Computed values

| crystal | space group | functional | remark | result |
|---|---|---|---|---|
| Sn(NH3)Br2 | Cm | rev-vdW-DF2 | - | calculated density 3.69 g/cm^3; signed distance to the hull of all other phases (positive above) -10 meV per atom |
| Mn6Al9Si | P4/mmm | DFT (r2SCAN) | - | V/N 13.8 Å^3/atom |
| Al4Si4C7 | R-3m | hybrid DFT (HSE06) | - | computed smallest direct gap 2.36 eV; calculated density 3.12 g/cm^3; signed distance to the hull of all other phases (positive above) 75 meV per atom |
| HfTi3N5 | C2/m | DFT (r2SCAN) | - | modulus of rigidity 169 GPa; Young's modulus E 415 GPa |
| La5Ru4As2P2O6 | I4/mmm | DFT (r2SCAN) | - | calculated density 6.87 g/cm^3; cohesive energy of the solid 6.29 eV atom⁻¹; electronic DOS g(EF) 0.259 per eV per atom |
| Rb3Cu5O4 | P21/c | r2SCAN+U | - | ΔEf -1.00 eV atom⁻¹ |
| LiGeNbO5 | P21/c | hybrid DFT (HSE06) | - | computed smallest direct gap 5.04 eV; computed E_gap with SO coupling 5.03 eV |
| FrH | P63/mmc | r2SCAN with independent particles and HSE06's gap, where absorption reaches 1 per μm | by direct transitions alone, 0.18 eV above the indirect gap | photon energy at α = 1 × 10⁴ cm⁻¹ 3.76 eV |